gaseous RhCp(cod)⁻, doublet, anion of: (1,5-cyclooctadiene)(cyclopentadienyl)rhodium by ωB97X-D3(BJ) (remark: the ion is at best metastable) → shortest Rh-C distance (center to ligand) 2.113 Å, longest Rh-C distance (center to ligand) 2.709 Å, Cp-Rh-cod angle 179 degrees
gaseous Rh(EtCp)(C2H4)⁺, doublet, cation of: (ethylcyclopentadienyl)(ethylene)rhodium by ωB97X-D3(BJ) → shortest Rh-C distance (center to ligand) 2.118 Å, longest Rh-C distance (center to ligand) 2.246 Å, C2H4-Rh-EtCp angle 135 degrees
gaseous Rh(allyl)(CO), name: (allyl)(carbonyl)rhodium by ωB97X-D3(BJ) → shortest Rh-C distance (center to ligand) 1.870 Å, longest Rh-C distance (center to ligand) 2.194 Å, C-Rh-allyl angle 130 degrees
gaseous Rh(MeCp)(C2H4)2, name: bis(ethylene)(methylcyclopentadienyl)rhodium by ωB97X-D3(BJ) → shortest Rh-C distance (center to ligand) 2.103 Å, longest Rh-C distance (center to ligand) 2.269 Å, C2H4-Rh-C2H4 angle 96 degrees, C2H4-Rh-MeCp angle 132 degrees
gaseous Rh(CH2CHCH2)(CO)2 by PBE0-D3(BJ) → shortest Rh-C distance (centre to ligand) 1.874 Å, longest Rh-C distance (centre to ligand) 2.178 Å, intrinsic atomic orbital charge on the central Rh 0.37 e, Bader charge on the central Rh 0.41 e
gaseous Rh(CO)3(NO)⁻, doublet, anion of: tricarbonyl(nitrosyl)rhodium by ωB97X-D3(BJ) → shortest Rh-C distance (center to ligand) 1.905 Å, longest Rh-C distance (center to ligand) 1.922 Å, Rh-N distance 2.008 Å, smallest C-Rh-C angle 103 degrees, largest C-Rh-C angle 118 degrees, smallest C-Rh-N angle 103 degrees
gaseous Rh(allyl)3 by PBE0-D3(BJ) → shortest Rh-C distance (centre to ligand) 2.123 Å, longest Rh-C distance (centre to ligand) 2.214 Å, intrinsic atomic orbital charge on the central Rh 0.80 e, Bader charge on the central Rh 0.53 e
gaseous RhCp(CO)(CNMe)⁻, doublet, anion of: carbonyl(cyclopentadienyl)(methyl isocyanide)rhodium by ωB97X-D3(BJ) → shortest Rh-C distance (center to ligand) 1.803 Å, longest Rh-C distance (center to ligand) 2.430 Å, C-Rh-C angle 90 degrees, smallest C-Rh-Cp angle 128 degrees, largest C-Rh-Cp angle 142 degrees